tetragonal Ba2Bi(100) surface (space group I4/mmm, #139), 10.4 Å film | DFT-PBEsol | electron work function: 2.16 eV
monoclinic Zr2IrZn(010) surface (space group P21/m, #11), 6.5 Å film | DFT-PBEsol | electron work function: 3.99 eV
monoclinic MnSnSe4 (space group C2/m, #12), 2D slab, 1 layer | optB86b-vdW | electron work function: 5.80 eV
rhombohedral V2GaC(11-20) surface (space group R3m, #160), 5.8 Å film | DFT-PBEsol | electron work function: 3.75 eV
NaCl-type SnAs(110) surface, 12.1 Å film | DFT-PBEsol | electron work function: 4.53 eV
YSc4 (space group I4/mmm), (110) surface, 4.7 Å film | r2SCAN+SOC | electron work function: 2.70 eV
hexagonal Ti4SnC2Se(11-20) surface (space group P-6m2, #187), 8.0 Å film | DFT-r2SCAN | electron work function: 3.89 eV
tetragonal Sc6RuCo(100) surface (space group I4/mmm, #139), 11.1 Å film | AM05 (remark: doubtful) | electron work function: 2.76 eV
hexagonal Sc3Ru2PdIn3(10-10) surface (space group P-62m, #189), 19.8 Å film | DFT-PBEsol | electron work function: 3.85 eV
tetragonal CaNiPN(100) surface (space group P4/nmm, #129), 9.0 Å film | r2SCAN+rVV10 | electron work function: 3.40 eV
Cu2Al, film with its surfaces parallel to the (001) planes, about 11 Å thick, with In for the outermost Al | DFT-r2SCAN | electron work function: 4.24 eV
ZrNiAuAl (space group P-3m1), (10-10) surface, 7.4 Å film | DFT-PBEsol | electron work function: 4.07 eV
tetragonal CrRh3(100) surface (space group I4/mmm, #139), 3.7 Å film | DFT-r2SCAN (remark: doubtful) | electron work function: 4.62 eV
tetragonal HfZrCoSi2(100) surface (space group I-4m2, #119), 7.6 Å film | MS0 (remark: doubtful) | electron work function: 4.08 eV
tetragonal Ba2IrO4(001) surface (space group I4/mmm, #139), 13.2 Å film | DFT-r2SCAN | electron work function: 2.16 eV
rhombohedral In2CoNiSb2(11-20) surface (space group R3m, #160), 6.5 Å film | DFT-PBEsol | electron work function: 4.50 eV
cubic Ta3Mo(110) surface (space group Fm-3m, #225), 9.2 Å film | DFT-PBEsol | electron work function: 4.75 eV
NbSi2C3 (space group Imm2), (010) surface, 9.7 Å film | DFT-PBEsol | electron work function: 5.42 eV
monoclinic Ca2AlF8(100) surface (space group C2/m, #12), 4.4 Å film | r2SCAN+D3(BJ)-ATM | electron work function: 7.08 eV
Ti2CoGa (space group P4/mmm), (110) surface, 9.8 Å film | r2SCAN+rVV10 | electron work function: 4.28 eV
ordered Sc2In0.5Al0.5, film with its surfaces parallel to the (11-20) planes, about 7 Å thick | vdW-DF3-opt2 | electron work function: 4.04 eV
monoclinic Pt3S4Te2(010) surface (space group C2/m, #12), 11.3 Å film | mBEEF | electron work function: 5.76 eV
cubic Y2CuGa(110) surface (space group Fm-3m, #225), 4.9 Å film | optB88-vdW (remark: doubtful) | electron work function: 3.65 eV
tetragonal NbMo2(001) surface (space group I4/mmm, #139), 19.1 Å film | optPBE-vdW | electron work function: 4.10 eV